formula, symmetry, system, theory, remark, result
4H-carborundum, P6_3mc, "F-on-C substitution next to a C-site vacancy, on the quasi-cubic site of C and the quasi-cubic site of C, net spin 1 μB at charge +2 and 0 μB at charge +1, in a metastable form at charge +1", HISS, "from an extrapolated curve; such barriers missed their lab check, and real ones can be far lower", classical capture barrier from the configuration-coordinate curves (electron capture at charge +2) 0.95 eV
monoclinic hafnium(IV) oxide, -, "interstitial Ni atom, net spin 1 μB at charge +3 and 0 μB at charge +2", HISS, "the host also self-traps holes; such barriers missed their lab check, and real ones can be far lower", classical capture barrier from the configuration-coordinate curves (hole capture at charge +2) 0.00 eV; Marcus capture barrier (hole capture at charge +2) 0.00 eV
α-aluminum(III) oxide, -, "interstitial Cu atom, net spin 1 μB at charge 0 and 0 μB at charge -1, in a metastable form at charge -1", HISS, "one charge is never the lowest (negative U); one vibration describes it poorly; such barriers missed their lab check, and real ones can be far lower", classical capture barrier from the configuration-coordinate curves (electron capture at charge 0) 0.04 eV; Marcus capture barrier (electron capture at charge 0) 0.03 eV
gallium mononitride (GaN), -, "As-on-N substitution next to a N-site vacancy, net spin 1 μB at charge 0 and 0 μB at charge -1", DD-r2SCAN, "such barriers missed their lab check, and real ones can be far lower", classical capture barrier from the configuration-coordinate curves (electron capture at charge 0) 0.00 eV; Marcus capture barrier (electron capture at charge 0) 0.00 eV; Marcus capture barrier (hole capture at charge -1) 1.90 eV
bixbyite In2O3, Ia-3, "N on O's site next to interstitial H, net spin 1 μB at charge +3 and 0 μB at charge +2, in a metastable form at charge +3", HISS, "it has rearranged away from the named sites; one charge is never the lowest (negative U); the pair isn't bound at some charges; one vibration describes it poorly; such barriers missed their lab check, and real ones can be far lower", classical capture barrier from the configuration-coordinate curves (electron capture at charge +3) 0.20 eV; Marcus capture barrier (electron capture at charge +3) 0.17 eV
indium gallium zinc oxide (InGaZnO4), P2/m, "Al-on-Ga substitution next to a Ga-site vacancy, with its cations ordered, net spin 1 μB at charge 0 and 0 μB at charge -1", HISS, "one charge is never the lowest (negative U); such barriers missed their lab check, and real ones can be far lower", classical capture barrier from the configuration-coordinate curves (electron capture at charge 0) 0.00 eV; Marcus capture barrier (electron capture at charge 0) 0.00 eV; Marcus capture barrier (hole capture at charge -1) 0.10 eV
monoclinic zirconium(IV) oxide, P2_1/c, "Be-on-Zr substitution, net spin 0 μB at charge 0 and 1 μB at charge -1, in a metastable form at charge 0", r2SCAN, "it has rearranged away from the named sites; the same atoms are lower as another defect; one charge is never the lowest (negative U); the host also self-traps holes; from an extrapolated curve; such barriers missed their lab check, and real ones can be far lower", classical capture barrier from the configuration-coordinate curves (hole capture at charge -1) 0.55 eV
ordered Hf0.5Zr0.5O2, Pc, "Au-on-Hf substitution, net spin 0 μB at charge +1 and 1 μB at charge 0", r2SCAN, "the host also self-traps holes; such barriers missed their lab check, and real ones can be far lower", classical capture barrier from the configuration-coordinate curves (hole capture at charge 0) 0.04 eV; Marcus capture barrier (hole capture at charge 0) 0.06 eV